Q: What does r²SCAN give for a Ga atom (bonded to 4 O; 3.43 Å from the defect) at an O vacancy holding one H (charge +1; as H on metal; the missing O was bonded to 1 In and 2 Ga; nearest metals Ga at 1.5 Å, Ga at 2.0 Å, In at 2.5 Å, In at 3.2 Å and Ga at 3.6 Å) in amorphous InGaZnO4 (cooled at 3 K/ps) (remark: not checked against measurements; a learned potential made the glass; includes a lasting rearrangement of the glass; without the cell's charged background, about 0.2 eV higher per unit of positive charge; with the core hole its sign may differ)?
A: The initial-state Ga 1s binding-energy shift (relative to its element's mean in the defect-free film) is -0.21 eV and the initial-state Ga 1s binding-energy shift (relative to the same atom without the defect) is -0.20 eV.